According to rev-vdW-DF2, the point defect Sb_Se (site 2 of 3) in ordered MoS0.5Se1.5 (P3m1, No. 156) (1 in 12) has an a of 3.290 Å, a length of lattice vector c of 12.77 Å, a doped-site bond distance d_avg, averaged over the 3 nearest neighbours of 2.765 Å and a ΔV_atom/V_atom of 0.805 %. At the r2SCAN meta-GGA level, hexagonal Na3Sb (P63/mmc) shows an a of 5.320 Å, a length of lattice vector c of 9.474 Å, a crystallographic density Dx of 2.728 g/cm^3, a nearest-neighbor distance averaged over all atoms of 3.111 Å and a shortest interatomic contact of 3.072 Å. In experiments on it, a = 5.37 Å (hP8) and the density is 2.68 g/cm³ (hexagonal, calculated from X-ray cell). At the DFT (PBE) level, N substituting for O (site 1 of 3) in Cd2V2O7 (C2/m) (1 in 21) shows an a of 7.089 Å, a b of 9.232 Å, a length of lattice vector c of 5.083 Å, a doped-site bond distance d_avg, averaged over the 2 nearest neighbours of 1.804 Å and a ΔV_atom/V_atom of 0.323 %. At the DFT (PBE) level, Bi substituting for Se in a sheet of GaSe (1 in 18) shows an a of 3.821 Å, a vertical height h between the lowest and highest atoms of 5.413 Å, a doped-site bond distance d_avg, averaged over the 3 nearest neighbours of 2.787 Å and a relative change in area per atom of 0.219 %.